formula & symmetry & case & theory & remark & result \\
\hline
a-In-Zn-O (cation ratio In:Zn = 1:5) & - & O atom (bonded to 2 In and 2 Zn; 2.73 Å from the defect) at an O vacancy (charge +2; the missing O was bonded to 1 In and 3 Zn; nearest metals Zn at 2.2 Å, In at 2.3 Å, Zn at 2.3 Å, Zn at 2.5 Å and Zn at 3.3 Å) & DFT-r2SCAN & not checked against measurements; a learned potential made the glass; without the cell's charged background, about 0.2 eV higher per unit of positive charge; with the core hole its sign may differ & initial-state ΔBE(O 1s) vs. the O mean in the defect-free film 0.46 eV; initial-state O 1s core-level binding energy shift relative to the same atom in the defect-free structure 0.31 eV \\
RhSi & Pnma & S trapped at a vacancy of Rh, S next to 4 Si and 1 Rh & r2SCAN+rVV10 on rescaled r2SCAN geometries & not checked against measurements & binding energy E_b between the vacancy and the S interstitial (zero-point vibrations omitted, positive if binding is favourable) 3.47 eV; S–vacancy binding energy (relative to interstitial S, positive for attraction, with r2SCAN ZPE correction) 3.50 eV \\
hydroxylated m-ZrO2(-111) surface at a bridging OH coverage of 4.5 nm⁻² & - & band of the O-H stretch of OH bonded to two Zr (one mode per cell) at the reacting site after the step O-H* + HfCl4 → O-HfCl3* + HCl, 1.3 nm² per periodic cell & DFT-PBEsol & the product may have lower forms & bond length averaged over the stretching bonds 0.979 Å \\
bare Cu(111) & - & O atom (bonded to C and Ge, and to Cu of the surface; O-C 1.42 Å, O-Ge 2.03 Å, O-surface Cu 1.99 Å; one of 2 alike) of intact adsorbed Ge(OMe)4, coverage 1.14 per nm² & r2SCAN+rVV10 & at best metastable, as a reacted form is lower & perpendicular height above the outermost heavy atom of the adsorbate-free substrate 2.1 Å \\
monoclinic HfO2 & - & Pd_Hf, charge -1, spin 1/2, about C1 symmetry, nucleus: O with 1 Pd at 1.97 Å and 2 Hf at 2.02 to 2.11 Å, 1.97 Å from the atom with the most spin & PBEsol on HSE06 geometries & - & isotropic hyperfine parameter a for ¹⁷O -13.9 MHz; anisotropic part b of the ¹⁷O hyperfine interaction (A∥ = a_iso + 2b) -4.58 MHz; ¹⁷O NQCC -5.84 MHz; atomic spin population (Voronoi partitioning) 0.026 electrons \\
WSi2 & I4/mmm & Cl trapped at a vacancy of W, Cl next to 5 Si & DFT-r2SCAN & - & partial charge on chlorine from Bader analysis -1.04 e; V_Bader(Cl) 15.9 Å³ \\
diffusion of the interstitial H along the Σ19 (331)[1-10] symmetric tilt grain boundary in diamond-cubic Si & - & q = -1 e & DFT-HSE06 & not checked against measurements; no finite-size charge correction & migration barrier E_m, [1-10] direction 0.22 eV \\
gaseous Hf(EtCp)(NMe2)2 & - & name: bis(dimethylamido)(ethylcyclopentadienyl)hafnium & G0W0@ωB97X-D3(BJ)//ωB97X-D3(BJ) & not checked against measurements & electron binding energy of occupied level 25, numbered downward from the highest with degenerate levels taken together 26.9 eV; electron binding energy of occupied level 26, numbered downward from the highest with degenerate levels taken together 38.8 eV; electron binding energy of occupied level 27, numbered downward from the highest with degenerate levels taken together 39.2 eV \\
GaN(0001) (initially 0.75 ML NH2 + 0.25 ML NH3 filling the Ga top sites) with 5.7 Br atoms per nm² in place of NH2 & - & 1.05 nm² slab cell & r2SCAN+rVV10 & a rebuilt layer, which a real surface needn't reach; the polar slab has an unscreened field & surface-modification-induced change in vacuum level relative to the electrostatic potential at the slab center 1.80 eV \\
β-Si3N4(0001) (6.0 NH2/nm², 6.0 NH/nm²) & - & N atom (in a molecule with no bond to the surface; bonded to 2 C and Ta; one of 3 alike) of intact adsorbed Ta(NtBu)(NEt2)3, θ = 0.67 nm⁻² & HSE06 ΔSCF on r2SCAN+rVV10 geometries & not checked against measurements & ΔBE(N 1s) relative to N coordinated to 2 C and one Ta in gaseous Ta(NtBu)(NEt2)3 -0.76 eV \\
AlN & - & Be_Al-Vac_N complex, charge +2, atom: Be with 3 N at 1.69 to 1.70 Å, part of the defect & r2SCAN ΔSCF & such values missed their lab check, which had only other elements & Be 1s core-level binding energy shift relative to substitutional Be on the Al site in charge state -1 1.48 eV \\
Al3Sc & Pm-3m & L12, balanced biaxial stretching of the (111) plane (equal strains), normal direction free to relax & DFT-PBEsol & past the first instability in r2SCAN & average biaxial true stress at 24% equibiaxial strain 13.9 GPa; average biaxial true stress at 26% equibiaxial strain 13.2 GPa \\
the aqueous oxidation of the Ge-Ge bond of GeH2(GeH3)-GeH3 (a cluster model of germanium) by Br2 & - & 3 further explicit waters, etchant at 1 mol/L, one-step oxidation & ωB97M-V/SMD//B3LYP-D4 & this method missed its lab check; ωB97M-V's barriers for Ge and SiGe are far above those from measured etch rates & gas-phase electronic energy term in the Gibbs free energy barrier ΔG‡ at 25 °C 92.3 kJ/mol; contribution of implicit solvation to the free energy of activation at 25 °C -44.0 kJ/mol; ZPE contribution to ΔG‡ at 25 °C 3.4 kJ/mol; thermal enthalpy contribution to the Gibbs free energy of activation at 25 °C 3.3 kJ/mol; contribution of the entropy of activation to ΔG‡ at 25 °C (−TΔS‡) 48.8 kJ/mol \\
wet chemical oxidation of the Ge-Si bond in SiGe (cluster model Ge(OH)3-SiH3) by aqueous H2SO5 & - & 3 additional explicit water molecules, 1 M preassociated etchant, stepwise oxidation & ωB97M-V/C-PCM//B3LYP-D4 & this method missed its lab check; the change with temperature is unreliable; ωB97M-V's barriers for Ge and SiGe are far above those from measured etch rates & log10 of the reaction rate per bond in 1/s from the Eyring equation at 80 °C with the preassociated etchant complex at 1 M 0.1; log10 of the reaction rate per bond in 1/s from the Eyring equation at 130 °C with the preassociated etchant complex at 1 M 0.4 \\
amorphous indium gallium zinc oxide with an atomic ratio of In:Ga:Zn = 1:1:4 & - & O atom (bonded to 3 Zn; to 1 In and 3 Zn without the defect; 3.40 Å from the defect) at an O vacancy with one H 3.6 Å away (charge -1; as H on metal; the missing O was bonded to 2 In and 2 Zn; the metals nearest to the vacant site are In at 1.8 Å, In at 2.1 Å, Zn at 2.3 Å, Zn at 2.4 Å and In at 3.5 Å) & LAK on r2SCAN geometries & such values missed their lab check; a learned potential made the glass; it may ionize in a larger cell; metals trap two of the electrons, and in HSE06 such forms are almost never as stable as charge +1 & electric quadrupole coupling constant C_Q of the O-17 nucleus 2.82 MHz \\
adsorbate-free MgO(100) & - & one impact of a neutral 35 eV Ar atom, θ = 0°, impact point 0.1 Å from the topmost atom, O, trajectory 0.09 Å from top-level O and 0.10 Å from Mg lying 2.1 Å beneath the top, T = 0 K, depth measured downward from the host's top atom, negative above it & r2SCAN molecular dynamics & the total energy wasn't well conserved; one trajectory, not a mean & rise in potential energy 48.2 fs into the simulation 19.39 eV; rise in potential energy 78.8 fs into the simulation 20.20 eV; rise in potential energy 99.1 fs into the simulation 18.38 eV; rise in potential energy 116.6 fs into the simulation 13.28 eV; rise in potential energy 142.9 fs into the simulation 10.80 eV; rise in potential energy 155.7 fs into the simulation 13.60 eV \\
bare Ru(0001) & - & band of the rock of CH3 bonded to N (the 2nd highest in wavenumber of 3 such; one mode per cell) at the reacting site before the step SiMe3* → SiMe2* + Me* (earlier: SiMe3(NMe2) dissociates at its bond to NMe2), 1.0 nm² cell & DFT-PBEsol & such values missed their lab check in r2SCAN+rVV10 & wave number (harmonic) 1062 cm⁻¹ \\
GaAs & - & N_As-Vac_As complex, spin-polarized, total moment 0 μB at charge state +3 and 1 μB at charge state +2 & HISS & one charge is never the lowest (negative U); other motions may carry the capture; such barriers missed their lab check, and real ones can be far lower & activation barrier for capture of an electron at charge +3, Marcus model 0.49 eV \\
gas-phase conversion of Ta(CH3O)I4 to Ta(CH3O)2I3 via protonolysis by CH3OH with release of HI & - & - & transition-state theory with Eckart tunneling on r2SCAN-D4//ωB97X-D3(BJ) & the same calculation in ωB97M-V missed its lab check on rates & log10 rate constant (cm3 molecule-1 s-1, 100 °C, high-P limit) -12.8; log10 rate constant (cm3 molecule-1 s-1, 200 °C, high-P limit) -13.3; log10 rate constant (cm3 molecule-1 s-1, 300 °C, high-P limit) -13.5; log10 rate constant (cm3 molecule-1 s-1, 400 °C, high-P limit) -13.6 \\
the aqueous cleavage of the Si-O bond of Si(C6H5)(OH)2-OSiH3 (a cluster model of a low-k film or a silane's monolayer) by HF with H3O⁺ & - & 3 further explicit waters, etchant at 1 mol/L, its parts already together, associative path & PBE0-D3(BJ)/SMD//B3LYP-D4 & this method missed its lab check & free energy of the pre-reaction complex with respect to the isolated reactants at 25 °C 11.6 kJ/mol; ΔG(separated reactants → TS1) for Si-F formation with 2 H transfers at 25 °C 56.5 kJ/mol; G_rel of the 1st intermediate (adduct, T = 25 °C, referenced to separated reactants) 27.9 kJ/mol; Gibbs free energy of the second transition state (H transfer) relative to the separated reactants at 25 °C 44.9 kJ/mol; Gibbs free energy of the second intermediate (adduct) relative to the separated reactants at 25 °C 42.6 kJ/mol; G(TS3, H transfer) − G(isolated reactants) at 25 °C 45.1 kJ/mol \\
HfB2 & P6/mmm & AlB2-type, (0001)[1-100] shear, other stress components relaxed & DFT-r2SCAN & past the first instability in r2SCAN & shear stress based on instantaneous area at a shear strain γ of 24.5% 43.6 GPa; shear stress based on instantaneous area at a shear strain γ of 28% 44.0 GPa; shear stress based on instantaneous area at a shear strain γ of 31.5% 42.7 GPa \\
Ni(111) (clean surface) & - & ordered monolayer of the sulfonic acid C4H10O3S (R-SO3H → RSO3* + ½ H2, R = butyl), molecular coverage 3.21 nm⁻², 1 per periodic cell & r2SCAN+rVV10 on rev-vdW-DF2 geometries & this kind of calculation missed its lab check; such changes were mostly too negative & work-function modification Δϕ due to the coating 0.00 eV \\
MFM capacitor at V = 0 (film: Pca21 Hf0.5Zr0.5O2 (001), both electrodes: TiN (111) with Ti termination) & - & 8 cation planes thick, ordered alloy, rock-salt TiN strained to fit the film, abrupt single-domain model, polarization counted from cubic fluorite, with W in place of all the outermost cations and 1 O added for each outermost cation at its top interface, polarized away from the top interface, planes counted from the interface that the polarization points away from & r2SCAN+rVV10 & not checked against measurements; the film became distorted at an interface & layer-averaged cation Bader charge (cation layer 7) 2.55 e; layer-averaged cation Bader charge (cation layer 8) 2.00 e \\
amorphous Al2O3 on an amorphous SiO2 substrate & - & O atom (bonded to 1 Si at 1.68 Å and 2 Al at 1.89 to 1.91 Å; 2.6 Å from the defect's centre; 0.2 Å into the amorphous SiO2 from the interface) at an O vacancy with added H (charge +1; 1.1 Å into the amorphous Al2O3 from the interface) in a stack & PBEsol ΔSCF on HSE06 geometries & atoms' shifts narrowly missed their lab check; one small model of the interface & O 1s binding energy shift with respect to the same atom without the defect 0.94 eV; ΔE_B^initial(O 1s) vs. the same atom without the defect 1.03 eV; final-state relaxation contribution to the O 1s BE shift vs. the same atom with no defect -0.09 eV \\